DFT results

| Crystal | Case | Functional | Remark | Result |
|---|---|---|---|---|
| bare diamond(001) surface, 2×1 reconstructed | neutral Ge atom on C's site, 1.01 nm² slab cell | ωB97M-V//r2SCAN+rVV10 | r2SCAN+rVV10 missed its lab check; its electronic state is in doubt | segregation energy from layer 9 to layer 2, negative if favorable -3.16 eV; layer-9-to-layer-3 segregation energy, inter-row position, negative values favour segregation -2.64 eV; fourth-layer segregation energy between the dimer rows, referenced to the ninth layer, negative if favourable -1.93 eV; E(layer 4, under a dimer row) − E(layer 9) 1.68 eV; segregation energy from layer 9 to layer 6, negative if favorable -0.09 eV |
| clean As-terminated Si(001)-(2×1) | neutral In atom on Si's site, 2.36 nm² slab cell | HSE06-D3(BJ)//r2SCAN+rVV10 | r2SCAN+rVV10 missed its lab check | segregation energy from layer 9 to layer 2, negative if favorable -0.94 eV; E(layer 4, under a dimer row) − E(layer 9) 0.26 eV; segregation energy from layer 9 to layer 6, negative if favorable -0.05 eV |
| clean Sb-terminated Si(001)-(2×1) | neutral Pb atom on Si's site, 2.36 nm² slab cell | rev-vdW-DF2//r2SCAN+rVV10 | r2SCAN+rVV10 missed its lab check | segregation energy from layer 9 to layer 2, negative if favorable -0.53 eV; layer-9-to-layer-3 segregation energy, inter-row position, negative values favour segregation -0.36 eV; fourth-layer segregation energy between the dimer rows, referenced to the ninth layer, negative if favourable -0.26 eV; E(layer 4, under a dimer row) − E(layer 9) 0.13 eV; segregation energy from layer 9 to layer 6, negative if favorable -0.02 eV |
| Cl/Ge(001)-(2×1) | neutral Bi atom on Ge's site, 1.28 nm² slab cell | rev-vdW-DF2//r2SCAN+rVV10 | r2SCAN+rVV10 missed its lab check | segregation energy from layer 9 to layer 2, negative if favorable -0.34 eV; layer-9-to-layer-3 segregation energy, inter-row position, negative values favour segregation -0.17 eV; segregation energy from the ninth to the third atomic layer (under a dimer row), negative if favourable -0.23 eV; fourth-layer segregation energy between the dimer rows, referenced to the ninth layer, negative if favourable -0.19 eV; E(layer 4, under a dimer row) − E(layer 9) -0.08 eV; segregation energy from layer 9 to layer 6, negative if favorable -0.11 eV |